clean W(110) surface, reaction Hf(NMe2)4 → C8H23HfN4* + H* (by C-H scission; Hf(NMe2)4 = tetrakis(dimethylamido)hafnium) at a full inhibitor layer of butanethiol (bound by BuSH → C4H9S* + ½ H2; 6.1 per nm²), less one molecule per cell,, 1.48 nm² cell, gas at 10 Pa
functional: transition-state theory on rev-vdW-DF2//r²SCAN+rVV10
remark: not checked against measurements; a higher saddle may lie on the way; a product has no bond to the surface, and might desorb; an unconfirmed saddle; the reference layer relaxed to a lower form; with estimated vibrations
log10(k_rev/s⁻¹) at 250 °C: -6.6